First-principles data

Q: What does PBE give for ZrAl2BaO6 in R32, No. 155 (pressurized to 4 GPa)?
A: The a-axis length is 5.351 Å, the unit-cell parameter c is 13.13 Å, the ρ_calc is 5.790 g/cm3 and the avg. NN distance r_NN is 1.997 Å.

Task: estimate the PBEsol result for V3As2Se3 in P-62m, No. 189.
Answer: a-axis length 7.016 Å, unit-cell parameter c 3.205 Å, ρ_calc 6.559 g/cm3 and avg. NN distance r_NN 2.482 Å

Task: estimate the LDA result for GeSi2N4 in R3m, No. 160 (pressurized to 10 GPa).
Answer: a-axis length 5.492 Å, unit-cell parameter c 13.53 Å, ρ_calc 5.211 g/cm3, avg. NN distance r_NN 1.815 Å, shortest center-to-vertex distance in the Ge coordination polyhedron 1.819 Å and distance from germanium to the furthest atom in its first coordination sphere 1.940 Å

Q: What does PBE give for NbTi3 in Imm2, No. 44 ((100) biaxial strain, ε = -3%)?
A: The a-axis length is 2.882 Å, the b lattice parameter is 9.161 Å, the unit-cell parameter c is 5.112 Å, the ρ_calc is 5.820 g/cm3, the avg. NN distance r_NN is 2.692 Å and the shortest center-to-vertex distance in the Ti coordination polyhedron is 2.676 Å.